First-principles data

With GGA-PBEsol, we obtain for Al_Hf in an amorphous-HfO2 stack between TaN(001) electrodes carrying 4.8×10¹⁴ additional O per cm² (2.7 Å from the terminating plane of the electrode at interface 1, local bonding 1 N + 6 O, density per area 8.0×10¹³ cm⁻²) (remark: one site in one model; includes a wider rearrangement of the stack; only its sign was checked against measurements) a shift of the electron barrier (positive if the effective work function rises) of 0.11 eV. With LAK, we obtain for Ti_Hf in the TiN(001)/m-HfO2(010)/TiN(001) stack with 7.5 excess O per nm² (2.9 Å from the outermost electrode plane at interface 1, site bonded to 7 O, 9.4×10¹³ cm⁻²) (remark: one site in one model; only its sign was checked against measurements) a shift of the electron barrier (positive if the effective work function rises) of 0.10 eV. With r²SCAN, we obtain for O on N's site in a stack of amorphous ZrO2 between TiN(001) electrodes with 5.2 more O per nm² (in the electrode's outer plane at interface 1, at a site bonded to 5 Ti, 8.6×10¹³ per cm²) (remark: one site in one model; only its sign was checked against measurements) a shift of the electron barrier (positive if the effective work function rises) of -0.03 eV. With LAK, we obtain for O interstitial in an O-enriched TiN(001)/a-Al2O3/TiN(001) stack (+5.2 O/nm²) (in the electrode, 3.2 Å from interface 1, 8.6×10¹³ cm⁻²) (remark: one site in one model; only its sign was checked against measurements) a shift of the electron barrier (positive if the effective work function rises) of -0.06 eV. Calculations on an O vacancy in a stack of amorphous Al2O3 between TaN(001) electrodes with 4.8 more O per nm² (4.1 Å from the electrode's outer plane at interface 1, in the amorphous Al2O3, at a site bonded to 3 Al, 8.0×10¹³ per cm²) with LAK (remark: one site in one model; includes a wider rearrangement of the stack; only its sign was checked against measurements) yield a shift of the electron barrier (positive if the effective work function rises) of -0.03 eV. With HSE, we obtain for substitutional N at the O site in an amorphous Al2O3 stack between Mo(110) electrodes with 6.2 extra O/nm² (1.0 Å from the terminating plane of the electrode at interface 1, local bonding 1 Al + 3 Mo, density per area 8.9×10¹³ cm⁻²) (remark: one site in one model; the defect moves or rebonds away from this site; includes a wider rearrangement of the stack; only its sign was checked against measurements) a shift of the electron barrier (positive if the effective work function rises) of 0.14 eV. Calculations on interstitial H in a stack of orthorhombic Hf0.5Zr0.5O2 between TiN(111) electrodes (2.6 Å inside the electrode from interface 1, 6.3×10¹³ per cm²) with HSE (remark: one site in one model; the oxide holds a little charge at the Fermi level; run without spin; only its sign was checked against measurements) yield a shift of the electron barrier (positive if the effective work function rises) of 0.00 eV. With HSE, we obtain for a W vacancy in a stack of monoclinic HfO2(010) between W(110) electrodes with 5.6 more O per nm² (interface 1, electrode-side interfacial plane, coordination 1 O + 10 W, 9.4×10^13 cm^-2) (remark: one site in one model; only its sign was checked against measurements) a shift of the electron barrier (positive if the effective work function rises) of -0.13 eV. With LAK, we obtain for substitutional Cl at the O site in an amorphous SiO2 stack between Mo(110) electrodes with 1.8 extra O/nm² (2.0 Å from the terminating plane of the electrode at interface 1, local bonding 2 Mo + 1 Si, density per area 8.9×10¹³ cm⁻²) (remark: one site in one model; the defect moves or rebonds away from this site; includes another atom's leaving its site; includes a wider rearrangement of the stack; only its sign was checked against measurements) a shift of the electron barrier (positive if the effective work function rises) of 0.16 eV. With HSE, we obtain for an oxygen vacancy in an O-rich Ru(0001)/a-SiO2/Ru(0001) stack (1.1 additional O per nm²) (2.0 Å from the terminating plane of the electrode at interface 1, local bonding 1 Ru + 1 Si, density per area 10.5×10¹³ cm⁻²) (remark: one site in one model; run without spin; only its sign was checked against measurements) a shift of the electron barrier (positive if the effective work function rises) of 0.09 eV. With GGA-PBEsol, we obtain for the C_O substitutional defect in the TaC(001)/m-HfO2(001)/TaC(001) heterostructure (1.3 Å from the terminating plane of the electrode at interface 1, local bonding 2 Hf + 1 Ta, density per area 7.5×10¹³ cm⁻²) (remark: one site in one model; the defect moves or rebonds away from this site; another form of the defect shifts it differently; only its sign was checked against measurements) a shift of the electron barrier (positive if the effective work function rises) of 0.03 eV. With LAK, we obtain for the La_Hf defect in an MIM stack of orthorhombic Hf0.5Zr0.5O2 between W(001) electrodes (2.4 Å from the outermost electrode plane at interface 1, site bonded to 6 O, 7.5×10¹³ cm⁻²) (remark: one site in one model; includes another atom's leaving its site; only its sign was checked against measurements) a shift of the electron barrier (positive if the effective work function rises) of 0.05 eV. Calculations on interstitial hydrogen in an a-HfO2 stack contacted on both sides by Ti3AlC(001) electrodes (in the electrode, 4.0 Å from interface 1, 7.2×10¹³ cm⁻²) with r²SCAN (remark: one site in one model; the oxide holds a little charge at the Fermi level; only its sign was checked against measurements) yield a shift of the electron barrier (positive if the effective work function rises) of 0.02 eV. With GGA-PBEsol, we obtain for Al on Ru's site in a stack of amorphous HfO2 between Ru(0001) electrodes (interface 1, electrode-side interfacial plane, coordination 1 Hf + 9 Ru, 10.5×10^13 cm^-2) (remark: one site in one model; only its sign was checked against measurements) a shift of the electron barrier (positive if the effective work function rises) of -0.06 eV. Calculations on C on O's site in a stack of amorphous SiO2 between TaN(001) electrodes with 4.0 more O per nm² (2.3 Å from the terminating plane of the electrode at interface 1, local bonding 1 Si + 1 Ta, density per area 8.0×10¹³ cm⁻²) with r²SCAN (remark: one site in one model; only its sign was checked against measurements) yield a shift of the electron barrier (positive if the effective work function rises) of 0.20 eV. With GGA-PBEsol, we obtain for F replacing O in amorphous Al2O3 between tungsten (110) electrodes (1.9 Å from the terminating plane of the electrode at interface 1, local bonding 1 Al + 3 W, density per area 8.8×10¹³ cm⁻²) (remark: one site in one model; only its sign was checked against measurements) a shift of the electron barrier (positive if the effective work function rises) of -0.12 eV. With GGA-PBEsol, we obtain for an interstitial N atom in a stack of amorphous SiO2 between two W(110) electrodes, with 1.8 excess O atoms per nm² (at interface 1, 1.3 Å away from the last atomic plane of the electrode, 8.8×10¹³ cm⁻²) (remark: one site in one model; only its sign was checked against measurements) a shift of the electron barrier (positive if the effective work function rises) of 0.14 eV. With LAK, we obtain for interstitial O in a stack of amorphous Ta2O5 between TiN(001) electrodes with 5.2 more O per nm² (2.3 Å inside the electrode from interface 1, 8.6×10¹³ per cm²) (remark: one site in one model; the defect moves or rebonds away from this site; includes a wider rearrangement of the stack; only its sign was checked against measurements) a shift of the electron barrier (positive if the effective work function rises) of -0.07 eV. With HSE, we obtain for an O vacancy in an Mo(110)-electrode stack of (010) m-HfO2 holding 5.6 more O per nm² (4-fold Hf-coordinated site in m-HfO2, 4.4 Å from the electrode's outermost plane at interface 1, 9.4×10¹³ cm⁻²) (remark: one site in one model; only its sign was checked against measurements) a shift of the electron barrier (positive if the effective work function rises) of -0.02 eV.